Calculated properties

rev-vdW-DF2 run on WMoSe2Te2 (P-6m2), neutral Se vacancy, under -0.75% of biaxial strain in the (0001) plane (on the ordered crystal's own axes), 24-atom cell finished: mean outward relaxation of the nearest neighbours around the defect = -0.035 angstrom, maximum change in position of a host atom = 0.040 angstrom
PET-MAD-S 1.6 (machine-learned potential) run on Cd5HgS2Se4 (P3m1) finished: bulk modulus K = 51 GPa